HgAg2SiSeS3 (space group Pc) / r2SCAN+rVV10 / volume per atom: 23 Å3/atom